Simulation summary

Calculations on B3 BeS (-0.75% uniaxial strain along [001]) with DFT (PBEsol) yield an energy relative to the unstrained cell of 0.308 meV/atom and a uniaxial stress, positive in tension of -0.901 GPa.